Computed values

| Compound | System | Method | Remark | Quadrupole coupling eQVzz/h of ⁶⁹Ga [MHz] | Net spin on the atom (in its Voronoi cell) [electrons] |
|---|---|---|---|---|---|
| hexagonal gallium nitride | vacant Ga site adjacent to S on the N site (Va_Ga–S_N), charge +1, spin 3/2, about C3v symmetry, nucleus: Ga with 4 N at 1.93 to 1.94 Å, 1.94 Å from the atom with the most spin, mean of 3 alike | DD-PBE0 on HSE06 geometries | the ground state is unsure | 10.7 | 0.000 |